{"compound": "CsCl-type RuAl(110)/12.7 N atoms per nm²/CsCl-type RuAl(110) junction", "system": "bottom-to-top order, close-packed directions parallel", "method": "r2SCAN meta-GGA", "remark": "an idealized interface; a lower structure may exist", "mean Bader charge of the interlayer's N atoms [e]": -1.77, "shortest N-Al distance [Å]": 1.82, "shortest N-Ru distance [Å]": 1.92}